DFT results

* Dy3WO9B (P6_3): r2SCAN static k value 14.9
* barium magnesium phosphide BaMg2P2 (P-3m1): r²SCAN and r²SCAN+rVV10 static k value 14.0
* MnEuSbF (P4/nmm): PBEsol+U static k value 16.4
* YSiF7 (P2_1): r2SCAN static k value 6.2
* CaBi2O4 (C2/m): r²SCAN and r²SCAN+rVV10 static k value 26.2
* silver scandium aluminum telluride Ag2ScAlTe4 (I-4): r²SCAN and r²SCAN+rVV10 static k value 9.9
* Na2O (Fm-3m): r2SCAN static k value 6.5; vs experimental value: static permittivity = 15 (at 450 MHz)
* AgBiSeS (P63mc): r²SCAN and r²SCAN+rVV10 (remark: has imaginary modes) static k value 53.3
* strontium dysprosium molybdenum oxide Sr2DyMoO6 (P2_1/c): r²SCAN+U and HSE06 static k value 27.2
* ordered Hg0.5Zn0.5S (I-42d): r2SCAN static k value 14.6
* strontium cadmium arsenide Sr2CdAs2 (Cmc2_1): r²SCAN and r²SCAN+rVV10 static k value 15.4
* Ba4OCl6 (P6_3mc): r²SCAN and r²SCAN+rVV10 static k value 7.7
* LaVP2O8 (C2): r²SCAN+U and HSE06 static k value 12.0
* alpha-BiBr (C2/m): r²SCAN and r²SCAN+rVV10 static k value 19.1
* ZnGeF6 (R-3): r2SCAN static k value 6.0
* Sr4CoMn2O9 (P1): r²SCAN+U and HSE06 static k value 17.7
* MgSiAsP (I2_12_12_1): r2SCAN static k value 10.5
* barium niobium nitride Ba2NbN3 (C2/c): r2SCAN static k value 19.1
* zinc telluride ZnTe (P6_3mc): r²SCAN and r²SCAN+rVV10 static k value 10.2; vs experimental value: ZnTe (zincblende, F-43m): static permittivity = 10.1 (single crystal, clamped)
* potassium zinc oxide K2Zn3O4 (C2/c): r2SCAN static k value 9.7
* SrZnHf2N4 (Cmcm): r2SCAN static k value 72.5
* alpha-PtO2 (P-3m1): r²SCAN and r²SCAN+rVV10 static k value 10.3
* KDyC2O6 (C2/c): r2SCAN static k value 7.6
* Al2MgCa4Si3O14 (P1): r2SCAN static k value 10.4